crystal; space group; system; functional; remark; defect formation enthalpy ΔHf [eV]
W2Mo2STe7; P3m1; neutral Te vacancy (V_Te) (site 3 of 7), 36-atom simulation cell, with respect to the elemental phases; PET-OMat-S (machine-learned potential); doubtful: it includes the strain energy of another functional's geometry; 2.59
Hf2ZrAl; P4/mmm; neutral Hf-on-Zr antisite (Hf_Zr), 32-atom simulation cell, with respect to the elemental phases; PBEsol; -; 0.07
InAl7PAs7; Cm; neutral As vacancy (V_As) (site 4 of 5), 32-atom simulation cell, with respect to the elemental phases; LDA; doubtful: it includes the strain energy of another functional's geometry; 4.06
InGa2As2Sb; Cm; neutral Ga vacancy (V_Ga) (next to 3 As and 1 Sb), 36-atom simulation cell, with respect to the elemental phases; SevenNet-l3i5 (machine-learned potential); -; 1.50
La2Ag4ZnGa3; P-4m2; neutral Zn-on-Ag antisite (Zn_Ag) (site 2 of 3), 30-atom simulation cell, with respect to the elemental phases; SevenNet-l3i5 (machine-learned potential); -; -0.16
HfSn3S6Se2; P3m1; neutral Sn interstitial, 36-atom cell, from the pure elements; rev-vdW-DF2; -; 0.12
Ti4C2SbP; P-6m2; neutral Sb-on-P antisite (Sb_P), 32-atom simulation cell, with respect to the elemental phases; r2SCAN+SOC; -; 2.41
Ga8P7As; P1; neutral As-on-P antisite (As_P) (site 4 of 7), 32-atom simulation cell, with respect to the elemental phases; r2SCAN+D4; doubtful: it includes the strain energy of another functional's geometry; 0.16
In6GaTe4Se3; Cm; neutral In vacancy (V_In) (site 5 of 6), 42-atom simulation cell, with respect to the elemental phases; PBEsol; -; 0.31
In5NP4; I-4; neutral In vacancy (V_In) (next to 1 N), 30-atom simulation cell, with respect to the elemental phases; PET-OMat-S (machine-learned potential); -; 2.54
In5NAs4; I-4; neutral interstitial As (As_i), 30-atom simulation cell, with respect to the elemental phases; rev-vdW-DF2; doubtful: it includes the strain energy of another functional's geometry; 3.01
ZrWGe; Pnma; neutral He interstitial defect (He_i), 24-atom simulation cell, with respect to the elemental phases; MS1; doubtful: it includes the strain energy of another functional's geometry; 4.23
SrAu2ZnSn; I-4m2; neutral Zn vacancy (V_Zn), 25-atom simulation cell, with respect to the elemental phases; PBEsol; -; 0.72
In3Ga3As4Sb2; Pmm2; neutral In vacancy (V_In) (site 2 of 3), 24-atom simulation cell, with respect to the elemental phases; PET-MAD-S 1.6 (machine-learned potential); -; 2.48
FeCo2Ga4; I4/mmm; neutral Co vacancy (V_Co), 28-atom simulation cell, with respect to the elemental phases; r2SCAN; doubtful; -0.12
Cs2NaNbOF5; I4mm; neutral F vacancy (next to 1 Na and 1 Nb), 30-atom cell, from the pure elements; LDA; doubtful: it includes the strain energy of another functional's geometry; 7.02